Computed values

According to r2SCAN+rVV10, C13H13N3O2 in P21, No. 4 has an average QTAIM charge of C of 0.17 e, an average QTAIM charge of H of 0.09 e, an average QTAIM charge of O of -0.53 e and an average QTAIM charge of N of -0.76 e.
At the r2SCAN meta-GGA level, Heusler LiRh2Si shows an average QTAIM charge of Li of 0.83 e, an average QTAIM charge of Rh of -0.80 e and an average QTAIM charge of Si of 0.77 e.
According to r2SCAN meta-GGA, Ba4LuRe2O12 in R-3m has an average QTAIM charge of Ba of 1.62 e, an average QTAIM charge of Lu of 2.17 e, an average QTAIM charge of Re of 2.96 e and an average QTAIM charge of O of -1.21 e.
According to r2SCAN+rVV10, RbCu2TaSe4 in Ama2, No. 40 has an average QTAIM charge of Rb of 0.84 e, an average QTAIM charge of Cu of 0.34 e, an average QTAIM charge of Ta of 1.71 e and an average QTAIM charge of Se of -0.81 e.
At the r2SCAN meta-GGA level, Fr2NaCdF6 in Fm-3m, No. 225 shows an average QTAIM charge of Fr of 0.94 e, an average QTAIM charge of Na of 0.91 e, an average QTAIM charge of Cd of 1.61 e and an average QTAIM charge of F of -0.73 e.
At the r2SCAN meta-GGA level, Ca2AgZn7 in P-4m2 shows an average QTAIM charge of Ca of 1.40 e, an average QTAIM charge of Ag of -0.56 e and an average QTAIM charge of Zn of -0.32 e.
According to r2SCAN+rVV10, CaLa2BiN in P4/mmm has an average QTAIM charge of Ca of 1.30 e, an average QTAIM charge of La of 1.27 e, an average QTAIM charge of Bi of -1.93 e and an average QTAIM charge of N of -1.91 e.
According to r2SCAN+rVV10, Ag(O2)F in Cmcm, No. 63 has an average QTAIM charge of Ag of 0.84 e, an average QTAIM charge of O of -0.06 e and an average QTAIM charge of F of -0.72 e.